[r2SCAN] amorphous InGaZnO₄ quenched at 270 K/ps, Zn atom (bonded to 4 O; to 5 O without the defect; 3.82 Å from the defect) at an O vacancy (charge +2; the missing O was bonded to 1 In, 1 Ga and 1 Zn; nearest metals Zn at 2.1 Å, In at 2.5 Å, Ga at 3.0 Å, Ga at 3.1 Å and Ga at 3.5 Å) (remark: such values missed their lab check; a learned potential made the glass): quadrupole coupling C_Q of ⁶⁷Zn = -20.3 MHz, field-gradient asymmetry η = 0.32